We ran r2SCAN+rVV10 with HSE06 band edges on a film of 4H SiC(10-10) on RuP2(001) and found that its valence band step from RuP2 to SiC is -0.91 eV and its conduction band step from RuP2 to SiC is 1.19 eV.
We ran r2SCAN+rVV10 with HSE06 band edges on a film of Se(10-10) on AgGaS2(110) and found that its valence band step from AgGaS2 to Se is 0.35 eV and its conduction band step from AgGaS2 to Se is -0.34 eV.
We ran DFT-HSE06 on a film of ZnSe(110) on GaAs(110) and found that its valence band step from GaAs to ZnSe is -1.01 eV. In the lab, the interface of GaAs with ZnSe shows a valence band offset of 0.96 eV (in size, varies up to 0.15 eV with processing).
When a film of AlInAs2(001) [zincblende (100)] on ZnP2(001) is calculated with r2SCAN+rVV10 with HSE06 band edges, the valence band step from ZnP2 to AlInAs2 is 0.80 eV and the conduction band step from ZnP2 to AlInAs2 is 0.08 eV.
We ran r2SCAN+rVV10 with HSE06 band edges on a film of cubic ZrO2(110) on RuP2(010) and found that its valence band step from RuP2 to ZrO2 is -2.73 eV and its conduction band step from RuP2 to ZrO2 is 1.22 eV.
When a film of Ba2PbO4(001) on Ag3PS4(100) is calculated with r2SCAN+rVV10 with HSE06 band edges, the valence band step from Ag3PS4 to Ba2PbO4 is -0.41 eV and the conduction band step from Ag3PS4 to Ba2PbO4 is -0.29 eV.
When I4/mmm Bi2O2Se(112) on P4/nbm BaAl2Te4(100) is calculated with r2SCAN+rVV10 with HSE06 band edges, the valence band step from BaAl2Te4 to Bi2O2Se is 0.09 eV.
When a film of CaTiO3(001) on MgF2(100) is calculated with r2SCAN+rVV10 with HSE06 band edges, the valence band step from MgF2 to CaTiO3 is 2.37 eV and the conduction band step from MgF2 to CaTiO3 is -3.34 eV.